compound; symmetry; system; functional; remark; result
Mg4Rh8Al3Si; #221; -; MS-B86bl; -; calculated band gap 0.0 eV
Ba2Mg6Ga3; #157; neutral antisite Mg on the Ba sublattice (Mg_Ba), 33-atom cell; r2SCAN meta-GGA; doubtful: the cell's symmetry or starting geometry may have kept it from a lower structure; density of states within about 0.4 eV of the Fermi level 0.581 states/eV per atom
TiPtAu (110); #107; 11.8 Å film; rVV10; -; work function 5.0 eV
D022 TiAl3; #139; Mg substituting for Ti (Mg_Ti), 11.1% Mg; r²SCAN+rVV10; -; density of states within about 0.4 eV of the Fermi level 0.402 states/eV per atom
K4AuCl3; #221; Te substituting for Cl (Te_Cl), 1 in 12; r2SCAN meta-GGA; -; "lattice constant a 6.456 Å; mean distance from the doped site to its 6 nearest neighbours 3.414 Å; change in volume per atom 2.897 %"
ordered In0.6Ga0.4P0.8As0.2; #8; neutral vacant P site (Va_P) (site 2 of 4), 30-atom cell; r2SCAN meta-GGA; -; "mean outward shift of the defect site's first shell of neighbours -0.160 Å; largest shift of a host atom 0.479 Å"
La2Cu2O5; #55; Hf substituting for Cu (Hf_Cu), 1 in 8; HSE06 hybrid DFT; -; density of states within about 0.4 eV of the Fermi level 0.162 states/eV per atom
Ca2Cu3ZnGe4; #115; neutral interstitial Ca (Ca_i), 30-atom cell; r2SCAN meta-GGA; -; density of states within about 0.4 eV of the Fermi level 0.290 states/eV per atom
Ca5Ag; #12; neutral vacant Ag site (Va_Ag), 36-atom cell, Ca-rich; PET-MAD-S 1.6 (machine-learned potential); -; formation energy 0.4 eV
LiCa2AgCl6; #146; neutral vacant Ca site (Va_Ca) (site 2 of 2), 30-atom cell; DFT-LDA; doubtful; net spin moment of the cell 0.000 μB
AlInSe5; #9; -; rev-vdW-DF2; -; volume 26 Å³/atom
ordered In0.625Al0.375As; #8; neutral vacant As site (Va_As) (site 7 of 8), 32-atom cell, from the pure elements; r2SCAN meta-GGA; -; formation energy 2.9 eV